Within ωB97M-V/SMD//B3LYP-D4, the intermediate in the aqueous oxidation of the Si-Si bond of SiH(OH)-Si on an edge of a ten-atom cage cut from silicon and capped with H, as on a (100) face (a cluster model of silicon) by ClO⁻ (3 further explicit waters, etchant at 1 mol/L, multistep oxidation; at this point: adduct) is found to have a Wiberg bond index of the Si–Si bond to the leaving group of 0.89, a central Si atomic charge (IAO) of 0.76 e and an IAO charge on the leaving Si of -0.01 e.
the second transition state in the aqueous cleavage of the Si-Si bond of Si(SiH3)2F-SiH3 (a cluster model of silicon) by water (helped by NH3) (3 further explicit waters, etchant at 1 mol/L, associative path; at this point: Si-Si breaks) was studied in ωB97M-V/SMD//B3LYP-D4, where its Wiberg bond index of the Si–Si bond to the leaving group equals 0.19, its central Si atomic charge (IAO) equals 1.04 e and its IAO charge on the leaving Si equals -0.25 e.